rutile GeO2 (P42/mnm) with Sb on 4.17% of the Ge sites (1.5×10²¹ cm⁻³), periodic array of neutral dopants, at the undoped r2SCAN lattice, site symmetry mmm; DFT (r2SCAN) (remark: not checked against measurements); average Sb nearest-neighbor distance 1.964 Å; shortest bond length around Sb 1.962 Å; maximum nearest-neighbour distance of Sb 1.967 Å; Sb off-center displacement 0.00 Å; mean bond distance between the atom to be replaced and its first neighbours in the perfect host crystal 1.888 Å